Simulation summary

According to DFT-LDA, neutral Ti on the Mg site in tetragonal TiAg₂MgSe₄ (I4̄, tetragonal) (32-atom supercell) (remark: doubtful: the moment doesn't fit the electron count, so bands are partly filled on this k-mesh) has a total spin magnetic moment of the cell of 1.705 μB and a maximum site-projected spin moment of 0.988 μB.
According to DFT (PBEsol), a Co-on-Cu substitution in delafossite copper aluminum oxide (R3̄m, rhombohedral) (site fraction 1/16) has a total spin magnetic moment of the cell of 2 μB and a maximum site-projected spin moment of 1.810 μB.